{"compound": "tetragonal Ti₅RhAl₁₀", "space_group": "P4mm, no. 99", "method": "LDA", "N(E) within ~0.4 eV of E_F [states/eV per atom]": 0.528}
{"compound": "monoclinic HfWO₄", "space_group": "Pc, no. 7", "system": "+0.8% isotropic strain within the (010) plane", "method": "PBE", "N(E) within ~0.4 eV of E_F [states/eV per atom]": 0.375, "E_strained − E_unstrained [meV per atom]": 1.466, "avg. in-plane stress (+ = tension) [GPa]": 2.838}
{"compound": "TaSiC2", "space_group": "P63mc", "system": "P3m1 order with 50% unlike pairs", "method": "r2SCAN", "remark": "doubtful: the average over energy may be far from the value at the Fermi level itself, and can even change the other way", "N(E) within ~0.4 eV of E_F [states/eV per atom]": 0.329}
{"compound": "Ti7C3N4", "space_group": "I4mm", "system": "+3% biaxial strain in the (001) plane, other dimensions held", "method": "PBEsol", "N(E) within ~0.4 eV of E_F [states/eV per atom]": 0.345, "E_strained − E_unstrained [meV per atom]": 34.74, "avg. in-plane stress (+ = tension) [GPa]": 18.07}
{"compound": "monoclinic WTi₃S₃Se₅", "space_group": "Pm, no. 6", "system": "constrained to the WMo₃S₃Se₅ lattice", "method": "LDA", "N(E) within ~0.4 eV of E_F [states/eV per atom]": 0.534}
{"compound": "monoclinic Zr₄Bi₅P₃", "space_group": "Pm, no. 6", "method": "LDA", "N(E) within ~0.4 eV of E_F [states/eV per atom]": 0.497}
{"compound": "Co6MoSi6", "space_group": "P6/mmm", "method": "PBEsol", "N(E) within ~0.4 eV of E_F [states/eV per atom]": 0.631}
{"compound": "Pt3P", "space_group": "I-4", "method": "revPBE", "N(E) within ~0.4 eV of E_F [states/eV per atom]": 0.562}
{"compound": "trigonal ReMoS₄", "space_group": "P3̄m1, no. 164", "method": "r²SCAN+rVV10", "N(E) within ~0.4 eV of E_F [states/eV per atom]": 0.440}
{"compound": "monoclinic Ir₃Ni₃Cd₈", "space_group": "C2/m, no. 12", "system": "+2.4% isotropic strain within the (010) plane", "method": "PBE", "N(E) within ~0.4 eV of E_F [states/eV per atom]": 0.773, "avg. in-plane stress (+ = tension) [GPa]": 2.703}
{"compound": "Ru3IrCo3", "space_group": "P3m1", "system": "-3% uniaxial strain along [0001]", "method": "PBE", "N(E) within ~0.4 eV of E_F [states/eV per atom]": 1.115, "spin polarization near the Fermi level [%]": -14.14, "maximum atom-resolved spin moment [Bohr magnetons]": 1.696, "tension-positive uniaxial stress [GPa]": -12.26}
{"compound": "ZrVSe4", "space_group": "Pc", "method": "LDA", "N(E) within ~0.4 eV of E_F [states/eV per atom]": 0.396, "spin polarization near the Fermi level [%]": 71.82, "maximum atom-resolved spin moment [Bohr magnetons]": 1.338}
{"compound": "orthorhombic NbW₂MoSi₈", "space_group": "Cmmm, no. 65", "system": "-1.5% isotropic strain within the (100) plane", "method": "r2SCAN", "remark": "doubtful: the average over energy may be far from the value at the Fermi level itself, and can even change the other way", "N(E) within ~0.4 eV of E_F [states/eV per atom]": 0.215}
{"compound": "monoclinic HfNb₂N₃", "space_group": "P2/m, no. 10", "system": "under an applied pressure of 5 GPa", "method": "PBE", "N(E) within ~0.4 eV of E_F [states/eV per atom]": 0.408}
{"compound": "ScFeGe", "space_group": "P-62m", "system": "no spin", "method": "PBE", "N(E) within ~0.4 eV of E_F [states/eV per atom]": 0.837, "E − E_FM (reference started ferromagnetic) [meV per Fe atom]": 84.96}
{"compound": "rhombohedral Zr₃Ta₅C₈", "space_group": "R3̄m, no. 166", "system": "uniaxial strain ∥ [0001]: +1.6%, transverse dimensions constant", "method": "PBE", "N(E) within ~0.4 eV of E_F [states/eV per atom]": 0.284}